First-principles data

[DFT-r2SCAN] Fe7Zn (Im-3m): density = 7.97 g/cm3, formation energy with respect to competing phases = 9 meV per atom, cohesion energy = 4.26 eV per atom, Fermi-level density of states = 0.47 per eV per atom
[r2SCAN+rVV10] ordered Zr0.5Ti0.5I2 (Pmn21): density = 5.68 g/cm3, cohesion energy = 3.74 eV per atom
[DFT-r2SCAN] double perovskite MgPb2TeO6 (Fm-3m): density = 8.64 g/cm3, formation energy with respect to competing phases = 6 meV per atom, cohesion energy = 4.28 eV per atom
[DFT-r2SCAN] CrCe2N3 (Immm): density = 7.59 g/cm3, formation energy with respect to competing phases = -59 meV per atom, cohesion energy = 5.78 eV per atom, Fermi-level density of states = 0.38 per eV per atom
[DFT-r2SCAN] LuTlS2 (R-3m): density = 7.35 g/cm3, formation energy with respect to competing phases = -36 meV per atom, cohesion energy = 4.76 eV per atom
[r2SCAN+U] RbCuCoF7 (P21): density = 4.17 g/cm3, formation energy with respect to competing phases = 7 meV per atom
[DFT-r2SCAN] GaNaH2 (Cmcm): density = 2.74 g/cm3, cohesion energy = 2.36 eV per atom
[r2SCAN+rVV10] LiCuGa2Te4 (I-42m): density = 5.37 g/cm3, formation energy with respect to competing phases = 23 meV per atom, cohesion energy = 3.22 eV per atom
[r2SCAN+rVV10] RaBa2Cl6 (P-3m1): density = 3.97 g/cm3, formation energy with respect to competing phases = 17 meV per atom, cohesion energy = 4.55 eV per atom
[r2SCAN+D4] PSF3 (P-3m1): density = 1.86 g/cm3, formation energy with respect to competing phases = 9 meV per atom
[r2SCAN+rVV10] NdNaSe2 (R-3m): density = 5.02 g/cm3, formation energy with respect to competing phases = -76 meV per atom
[DFT-r2SCAN] Ti2NaO4 (I-4m2): density = 3.96 g/cm3, formation energy with respect to competing phases = 178 meV per atom, cohesion energy = 5.97 eV per atom, Fermi-level density of states = 0.22 per eV per atom
[DFT-r2SCAN] Al2OsWSi2 (P4/mmm): density = 9.81 g/cm3, formation energy with respect to competing phases = 55 meV per atom, cohesion energy = 5.85 eV per atom, Fermi-level density of states = 0.11 per eV per atom
[DFT-PBE] Hg3Cs2S4 (Ibam): density = 5.85 g/cm3, formation energy with respect to competing phases = -20 meV per atom, cohesion energy = 2.17 eV per atom
[DFT-r2SCAN] Ga2Be12Co3Nb2 (R-3m): density = 5.31 g/cm3, formation energy with respect to competing phases = 89 meV per atom, cohesion energy = 4.29 eV per atom, Fermi-level density of states = 0.50 per eV per atom
[DFT-r2SCAN] FeLiF4 (P2/c): density = 3.25 g/cm3, formation energy with respect to competing phases = 31 meV per atom, cohesion energy = 4.40 eV per atom